Calculations on a shorted capacitor of polar (Pca21) ZrO2 (001) between W(110) electrodes (8 cation planes thick, bcc W strained to fit the film, abrupt single-domain model, polarization counted from cubic fluorite, with 1/2 H added for each outermost cation at its top interface, polarized toward the top interface) with LDA on r2SCAN+rVV10 geometries (remark: not checked against measurements; includes any change in the interface's reconstruction) yield an energy change from the stoichiometric interface (relative to H2 at 0 K, uncorrected) of -0.85 eV per H added.